Calculated properties

Calculations on TiPdB (Cmcm) with r2SCAN yield a reflectance at a wavelength of 450 nm of 50 %, a reflectance at a wavelength of 550 nm of 54 %, a reflectance at a wavelength of 633 nm of 55 % and a reflectance at a wavelength of 650 nm of 55 %. With r2SCAN, we obtain for Zr2TaMo (No. 99) a minimum tantalum–molybdenum bond distance d_min of 2.73 angstrom, a minimum zirconium–molybdenum bond distance d_min of 2.90 angstrom and a minimum zirconium–tantalum bond distance d_min of 3.04 angstrom. With r2SCAN, we obtain for Hf2CrSi2 (C2/m) a largest local spin moment inside an integration sphere of 2.34 μ_B. With r2SCAN, we obtain for Y3Mg3PtAl2 (No. 189) a hyperbolic bandwidth of 0.00 eV and an average interband dielectric loss factor ε″ over the 800–2500 nm band of 36. With r2SCAN+U, we obtain for Ag3CrF6 (No. 167) a hole effective mass in the ab plane of 9.8 m_0 and a hole effective mass along [001] of 15 m_0. With r2SCAN, we obtain for La2MgHfO6 (R-3) a density of 7.33 g cm⁻³. With r2SCAN+rVV10, we obtain for BaSb2F12 (P-1) a B/G of 1.60, a longitudinal wave velocity of 3.23 km/s, a transverse sound velocity of 1.89 km/s, an average acoustic velocity of 2.09 km/s, a Debye temperature (ΘD) of 259 K and a minimum lattice contribution to the thermal conductivity of 0.67 W/(m K). With r2SCAN shifted to the HSE06 gap, we obtain for Ba4InSbO8 (Cmmm) a long-wavelength index of refraction of 1.94, an ε∞ of 3.78, an index of refraction at 589 nm of 1.98, a Δn(λ → ∞) of 0.040, a birefringence Δn at 589 nm of 0.045 and an Abbe number (νd) of 35. Calculations on NiAuZn2 (I4/mmm) with r2SCAN (remark: metallic, and in good metals electrons carry most of the heat) yield a B/G of 3.47, a longitudinal wave velocity of 4.25 km/s, a transverse sound velocity of 1.94 km/s, an average acoustic velocity of 2.19 km/s, a Debye temperature (ΘD) of 273 K and a minimum lattice contribution to the thermal conductivity of 0.80 W/(m K). With r2SCAN+U, we obtain for Ba2PbPuO6 (No. 225) a Pu atomic magnetic moment μ(Pu) of 3.50 μ_B. Calculations on Tm(OH)2Cl (No. 11) with r2SCAN+rVV10 yield a B/G of 1.79, a longitudinal wave velocity of 4.41 km/s, a transverse sound velocity of 2.49 km/s, an average acoustic velocity of 2.77 km/s, a Debye temperature (ΘD) of 369 K and a minimum lattice contribution to the thermal conductivity of 1.0 W/(m K). Calculations on Mg14CrVO16 (Pmmm) with r2SCAN+U shifted to the HSE06 gap yield a computed absorption onset relative to the band gap of 0.36 eV, a direct absorption edge (α = 10 μm⁻¹) of 5.18 eV, an α_direct at λ = 589 nm of 0.00 per μm and a theoretical maximum power conversion efficiency of a 0.5 μm thick solar cell from direct absorption of 3.1 %.